Calculated properties

Crystal	System	Functional	Remark	Stable charge with the Fermi level at the VBM of Al0.25Ga0.75N [e]	Stable charge with the Fermi level at the CBM of Al0.25Ga0.75N [e]
Al_Si near the interface of the Si3N4-capped polar faces of Al0.25Ga0.75N	0.8 Å into the amorphous Si3N4 from interface 2, the N face, (000-1), of Al0.25Ga0.75N against Si3N4, at a site bonded to 4 N	HSE06	one site in one model; shallow levels aren't counted	0.00	-1
Al_Si near the interface of the SiO2-capped polar faces of Al0.25Ga0.75N	1.9 Å into amorphous SiO2 from interface 2 (N face, (000-1), of Al0.25Ga0.75N), site bonded to 1 N + 3 O	TASK	one site in one model; shallow levels aren't counted; includes a wider rearrangement of the stack	1	-1